crystal & space group & case & method & remark & workfunction [eV] & lab value \\
\hline
IrPtSi2 & P21/m & (010) surface, 8.9 Å film & r2SCAN & - & 4.91 & - \\
ScV4N5 & P4/mmm & (101) surface, 11.3 Å film & PBE & doubtful: the cells may differ in a second way, such as a distortion that only some of them made, so their differences needn't come from the stated change & 2.88 & - \\
YB₆ & Pm3̄m & (111) facet, 11.8 Å film & optB88-vdW & - & 4.53 & YB6 (Pm-3m): work function 2.2 eV (apparent (Richardson) work function, thermionic emission) \\
TaGeSi & Fdd2 & (010) facet, 4.4 Å film & LDA & - & 4.46 & - \\
Mn₃Ir & - & film, in (0001) orientation,, about 8 Å thick & LDA & - & 5.33 & - \\
ZrTiN & Cmmm & (100) surface, 3.5 Å film & PBEsol & - & 3.83 & - \\
PdPb₂ & I4/mcm & (101) facet, 11.3 Å film & LDA & - & 4.13 & - \\
cubic NbC & - & (001) facet, 13.4 Å film & PBE & - & 3.71 & NbC (Fm-3m): work function 3.8 eV \\